Simulation summary

crystal  space group  case  method  remark  result
HfO2  Pca21  F on O's site next to Y on Hf's site, charge -1, spin 1/2, on the O site with 3 Hf at a mean 2.10 Å, about C1 symmetry, nucleus: Hf with 6 O at 2.07 to 2.40 Å and 1 F at 2.16 Å, with the most spin  DD-PBE0 on HSE06 geometries  this charge is never the stable one; the electron may be partly the host's own  net unpaired spin inside the atomic Voronoi polyhedron 0.271 electrons
4H-SiC  P63mc  C on Si's site next to vanadium (V, which isn't a vacancy) on Si's site, 4H polytype, charge 0, spin 1/2, on the quasi-cubic site of Si and the quasi-cubic site of Si, about C1 symmetry, nucleus: C with 1 C at 1.62 Å, 2 Si at 1.93 to 1.94 Å and 1 V at 1.99 Å, 1.99 Å from the atom with the most spin  r2SCAN on HSE06 geometries  -  net unpaired spin inside the atomic Voronoi polyhedron -0.022 electrons
hexagonal La2O3  P-3m1, no. 164  pair made of hydrogen in an interstitial position and a germanium substitutional on lanthanum, charge +1, spin 1/2, about Cs symmetry, nucleus: La with 7 O at 2.34 to 2.68 Å, 3.46 Å from the atom with the most spin, mean of 2 alike  DD-PBE0 on HSE06 geometries  this charge is never the stable one  net unpaired spin inside the atomic Voronoi polyhedron 0.005 electrons
ordered Hf0.5Zr0.5O2  Pc, no. 7  pair made of a nitrogen substitutional on oxygen and a nitrogen substitutional on oxygen, polar orthorhombic phase, Hf and Zr in alternate (001) planes, charge -1, spin 1/2, on the O site with 2 Hf and 1 Zr at a mean 2.11 Å and the O site with 2 Hf and 2 Zr at a mean 2.19 Å, about C1 symmetry, nucleus: Hf with 6 O at 2.04 to 2.25 Å and 1 N at 2.17 Å, 2.17 Å from the atom with the most spin  HSE06  this charge is never the stable one  net unpaired spin inside the atomic Voronoi polyhedron -0.004 electrons; l = 0 projected spin population in the atom's PAW sphere -0.001 electrons; d-orbital spin population in the atom's PAW sphere -0.007 electrons